Calculated properties

zinc-blende aluminum antimonide, V_Sb[0] defect, cell size N_atoms = 32 / mBJ (remark: doubtful) / net μ_spin per cell 0.370 μ_B / highest spin magnetic moment among all atomic sites 0.014 μ_B
zinc-blende ScN in F-43m, Mg substituting for Sc, 3.7% Mg / PBEsol / net μ_spin per cell 0.990 μ_B / highest spin magnetic moment among all atomic sites 0.065 μ_B
CeZr₃O₈ in Amm2, orthorhombic, Sc_Zr defect (site 1 of 2), 1 out of 6 / PBEsol / net μ_spin per cell 1 μ_B / highest spin magnetic moment among all atomic sites 0.181 μ_B
MgZn5S3Se3 in P3m1, neutral Zn vacancy (site 4 of 5), 36-atom cell / PBEsol (remark: doubtful: the moment doesn't fit the electron count, so bands are partly filled on this k-mesh) / net μ_spin per cell 0.585 μ_B / highest spin magnetic moment among all atomic sites 0.076 μ_B
TaNbCo4 in F-43m, neutral Nb vacancy, 24-atom cell / PBEsol (remark: doubtful) / net μ_spin per cell 4.769 μ_B / highest spin magnetic moment among all atomic sites 0.395 μ_B
SnGe3Si2N8 in Pm, neutral N vacancy (site 4 of 8), 28-atom cell / BLYP+D3 (remark: doubtful) / net μ_spin per cell 0.498 μ_B / highest spin magnetic moment among all atomic sites 0.138 μ_B
ordered Mg₀.₅Zn₀.₅O in R-3m, rhombohedral, N_O defect (next to 3 Mg and 3 Zn), 1 out of 16 / PBE (remark: doubtful) / net μ_spin per cell 1 μ_B
zinc-blende GaP in F-43m, neutral P vacancy, 32-atom cell / PBEsol+D3 (remark: doubtful) / net μ_spin per cell 0.331 μ_B / highest spin magnetic moment among all atomic sites 0.020 μ_B
Sc₅InAlN₇ in Cm, monoclinic, V_Sc[0] defect (site 4 of 5), cell size N_atoms = 28 / PBEsol (remark: doubtful: the moment doesn't fit the electron count, so bands are partly filled on this k-mesh) / net μ_spin per cell 0.544 μ_B / highest spin magnetic moment among all atomic sites 0.174 μ_B
BiNbO4 in Pnna, Ge substituting for Bi, 1 in 8 / r²SCAN / net μ_spin per cell 1 μ_B / highest spin magnetic moment among all atomic sites 0.121 μ_B
6H-lead iodide in P3m1, trigonal, Te_I defect (site 3 of 6), 1 out of 24 / r²SCAN / net μ_spin per cell 1 μ_B / highest spin magnetic moment among all atomic sites 0.284 μ_B
SnGe₂O₆ in C2, monoclinic, Ag_Sn defect, 1 out of 4 / r2SCAN+D3(BJ)-ATM / net μ_spin per cell 1 μ_B / highest spin magnetic moment among all atomic sites 0.318 μ_B